Simulation summary

Compound & Case & Method & Remark & Turning-point distance for a collision energy of 1000 eV [angstrom] & Turning-point distance for a collision energy of 3000 eV [angstrom] \\
\hline
Rb + Ru system (two neutral atoms in free space) & b = 0 trajectory on the lowest electronic state found, as a function of relative translational energy & scalar-relativistic r2SCAN & not checked against measurements & 0.654 & 0.4669 \\